First-principles data

Calculations on ErGa3 [Pm-3m] with AM05+U yield an electronic DOS in a window of about ±0.2 eV centered on the Fermi energy of 0.480 states/eV per atom, a mean magnitude of the group velocity on the Fermi surface of 6.457 10⁵ m/s, a spin polarisation of the electronic states near the Fermi level of -21.51 % and a largest single-site spin moment (m<sub>max</sub>) of 2.977 μ_B.

With AM05, we obtain for cubic lanthanum titanium trioxide an electronic DOS in a window of about ±0.2 eV centered on the Fermi energy of 0.410 states/eV per atom.

Calculations on platinum(IV) selenide (PtSe<sub>2</sub>) [P-3m1, no. 164] (using the PtS<sub>2</sub> cell parameters) with r2SCAN+rVV10 (remark: doubtful: it relaxed to a cell whose proportions differ from the given one's by over 8%) yield an electronic DOS in a window of about ±0.2 eV centered on the Fermi energy of 0.178 states/eV per atom and a mean magnitude of the group velocity on the Fermi surface of 4.077 10⁵ m/s.

With PBE, we obtain for CaHfAg2Sn4 [P4/mmm] (remark: doubtful) an electronic DOS in a window of about ±0.2 eV centered on the Fermi energy of 0.424 states/eV per atom.

Calculations on Sb<sub>4</sub>As<sub>3</sub>I<sub>3</sub> [Cm, no. 8] (uniaxial [001] strain of +4.5%) with r2SCAN yield an electronic DOS in a window of about ±0.2 eV centered on the Fermi energy of 0.170 states/eV per atom.

With GFN1-xTB (tight binding), we obtain for BC8 germanium an electronic DOS in a window of about ±0.2 eV centered on the Fermi energy of 0.168 states/eV per atom, a Hill-averaged shear modulus G<sub>H</sub> of 33.68 GPa, a Young's modulus E in the Hill approximation of 85.77 GPa, a relative energy ΔE vs. the lonsdaleite-type polymorph of 129.8 meV atom⁻¹, a polycrystalline Poisson's ratio ν (Hill average) of 0.273 and a Vickers hardness H<sub>V</sub> from an empirical formula of 5.086 GPa. Measurements on Ge (Fd-3m) find a shear modulus of 56.4 GPa (isotropic-solid value), a Young's modulus of 128 GPa, a Poisson's ratio of 0.26 (296 K) and a Vickers hardness of 7.5 GPa (single crystal, 300 K).

With PBE, we obtain for Si<sub>2</sub>GeSn [R3m, no. 160] (+3% shear deformation between [11-20] and [0001]) an electronic DOS in a window of about ±0.2 eV centered on the Fermi energy of 0.066 states/eV per atom, a strain-induced change in total energy of 2.617 meV atom⁻¹ and a shear stress τ of 1.116 GPa.

With PBE, we obtain for titanium monosilicide (TiSi) [Cmmm, no. 65] (under biaxial strain of +1.5% in the (001) plane) an electronic DOS in a window of about ±0.2 eV centered on the Fermi energy of 0.584 states/eV per atom, a strain-induced change in total energy of 4.043 meV atom⁻¹ and a mean biaxial stress (tension positive) of 2.857 GPa.

With PBE, we obtain for an isolated sheet of SbVSe<sub>4</sub> (remark: not the ground state) an electronic DOS in a window of about ±0.2 eV centered on the Fermi energy of 0.662 states/eV per atom and a spin polarisation of the electronic states near the Fermi level of 37.71 %.

With LDA, we obtain for TiCrC<sub>2</sub> [R-3m, no. 166] (under biaxial strain of +1% in the (0001) plane) an electronic DOS in a window of about ±0.2 eV centered on the Fermi energy of 0.534 states/eV per atom and a mean magnitude of the group velocity on the Fermi surface of 2.725 10⁵ m/s.

With PBEsol, we obtain for PtCuAl3 [P3m1] an electronic DOS in a window of about ±0.2 eV centered on the Fermi energy of 0.202 states/eV per atom.

With PBEsol, we obtain for HfTaC<sub>2</sub> [P4/mmm, no. 123] (pressure: 20 GPa) an electronic DOS in a window of about ±0.2 eV centered on the Fermi energy of 0.261 states/eV per atom.